First-principles data

Compound	Space group	Case	Theory	Remark	Result
vacant O site in low-density amorphous InGaZnO₄ (mass density 4.75 g/cm³)	-	simulation cell of 168 atoms, sample ID 7	DFT-r2SCAN	a learned potential made the glass; not checked against measurements	long-range migration barrier from the deepest site (charge +2) 1.47 eV
monoclinic HfO2	P21/c	interstitial B, net spin 0 μB at charge -1 and 1 μB at charge -2	DD-r²SCAN	a lower electronic state was found; one charge is never the lowest (negative U); such values missed their lab check	relaxation energy (charge -1, from the geometry of charge -2) 1.59 eV; Huang Rhys factor (charge -1, from the geometry of charge -2) 46; effective phonon energy (charge -1, along the -1/-2 configuration coordinate) 31 meV; effective phonon energy (charge -2, along the -1/-2 configuration coordinate) 34 meV
trimethylsilylated α-cristobalite SiO₂(101) with 2.4 OSiMe3 and 2.4 OH per nm²	-	etch step (*O)Si(CH3)3 + HF(g) + HF(g) → *OH + HF(g) + SiF(CH3)3(g) (HF breaking the last Si-O back bond, with a second HF as the proton's relay), surface area of 1.63 nm² per cell	transition-state theory on HSE06-D3(BJ)//r²SCAN+rVV10	r2SCAN+rVV10 missed its lab check on barriers; a higher saddle may lie on the way	log10 of the rate constant of crossing the barrier in s⁻¹ (from the adsorbed state, 25 °C) -14.0; log10 of the rate constant of crossing the barrier in s⁻¹ (from the adsorbed state, 250 °C) -2.8; log10 of the rate constant of crossing the barrier in s⁻¹ (from the adsorbed state, 600 °C) 3.2
MoO₂Cl₂(ads) → MoO₂Cl(ads) + Cl(ads) on Mo(110) at a Cl precoverage of 5.3 nm⁻²	-	in-plane cell area 1.12 nm²	rev-vdW-DF2	this method missed its lab check on clean surfaces' barriers; the layer rearranges into a higher form than its reference, and a lower one may exist	energy of the transition state relative to the gas-phase reactant -3.43 eV; energy of the transition state less that on the clean surface, both relative to the gas 1.06 eV
beta-Si3N4	P63/m	Fe on Si's site	DD-RSH-CAM	less sure for a partly filled d or f shell; this method missed its lab check	transition level above valence band (0/-1) 1.37 eV; transition level below conduction band (0/-1) 5.51 eV; transition level above valence band (-1/-2) 4.66 eV; transition level below conduction band (-1/-2) 2.23 eV
Si(100)-(2×1), with one H on each dimer atom	-	C atom (in C6H19AlN3; bonded to 3 H and N; C-N 1.45 Å; one of 4 alike) of reacted Al(NMe2)3 (turned into C6H19AlN3 (with H from the slab, on Si)), coverage 0.85 per nm²	HSE06 ΔSCF on r²SCAN+rVV10 geometries	its lab check passed, but had no case like this; other products may be lower	core-level C 1s binding energy (from the vacuum level of the adsorbate-free surface, calibrated to one measured line) 290.18 eV
SiF₃CH₃ surface species on a Mo₃Si(110) slab with silicon termination	-	-	optB88-vdW//rev-vdW-DF2	the same calculation in rev-vdW-DF2 missed its lab check on binding energies	harmonic free energy of adsorption at 10 Pa (200 °C) 0.73 eV; harmonic free energy of adsorption at 10 Pa (300 °C) 0.96 eV; harmonic free energy of adsorption at 10 Pa (400 °C) 1.18 eV
bare ruthenium(0001)	-	reaction AlEt3 → AlEt2* + Et* (AlEt3 = triethylaluminium), 1.01 nm² surface unit cell, gas-phase pressure of 10 Pa	transition-state theory on r²SCAN+rVV10	this method missed its lab check on sticking probabilities; an upper limit; no saddle was found; other bonds change too	log10 of the net rate per site in s⁻¹, ignoring competing reactions (150 °C) 4.4; log10 of the net rate per site in s⁻¹, ignoring competing reactions (250 °C) 4.3; log10 of the net rate per site in s⁻¹, ignoring competing reactions (350 °C) 4.3; log10 of the net rate per site in s⁻¹, ignoring competing reactions (450 °C) 4.3
cubic In₂O₃	-	selenium substitutional on oxygen, global-minimum configuration found for each charge state	DFT-HSE06	not checked against measurements	lowest principal value of the elastic dipole (positive if it expands the crystal) (charge 0) 14.5 eV; middle principal value of the elastic dipole (positive if it expands the crystal) (charge 0) 17.6 eV; highest principal value of the elastic dipole (positive if it expands the crystal) (charge 0) 26.0 eV
ZrN	Fm-3m	Cu on N's site	optB86b-vdW on r²SCAN geometries	not checked against measurements	solution energy (against bulk Cu and N2) 5.80 eV